Crystal, Symmetry, Method, Result
Mo2B2O9, Pm, r²SCAN, ρ_calc 3.59 g/cm3; energy relative to competing phases 28 meV/atom; energy of cohesion 6.01 eV per atom
Mg3O5Se, R-3m, r2SCAN+rVV10, ρ_calc 3.12 g/cm3; energy relative to competing phases 339 meV/atom; energy of cohesion 4.51 eV per atom
B16Cr3MnTa4V12, I4/m, r²SCAN, ρ_calc 7.96 g/cm3; energy relative to competing phases 101 meV/atom; energy of cohesion 6.29 eV per atom; density of states at the Fermi level 0.39 per eV per atom
Cu2Ge2Te3, P-1, r2SCAN+rVV10, ρ_calc 6.02 g/cm3; energy relative to competing phases 14 meV/atom; energy of cohesion 3.50 eV per atom; density of states at the Fermi level 0.30 per eV per atom